DFT results

GGA-PBEsol predicts that marcasite iron ditelluride [Pnnm] has a cell length a of 5.172 Å and a lattice parameter c of 3.836 Å. In experiments on it, a = 5.26 Å (ε, oP6, on the paper's own axes). r2SCAN0 predicts that euclase (BeAlSiO<sub>4</sub>(OH)) has an E<sub>form</sub> of -2.9 eV/atom. In the lab, it shows a formation enthalpy of -2533 kJ/mol (euclase, 298 K). GGA-PBEsol predicts that α-niobium dioxide has an elastic tensor component C<sub>33</sub> of 393 GPa, an elastic tensor component C<sub>44</sub> of 84.5 GPa and an elastic tensor component C<sub>66</sub> of 51.0 GPa. Measurements on it find a C33 of 388 GPa (low-temperature phase (distorted rutile), single crystal, low temperature), a C44 of 94 GPa (low-temperature phase (distorted rutile), single crystal, low temperature) and a C66 of 57 GPa (low-temperature phase (distorted rutile), single crystal, low temperature). r2SCAN-L predicts that filled skutterudite CeFe4P12 [Im-3] has an E<sub>form</sub> of -0.6 eV/atom.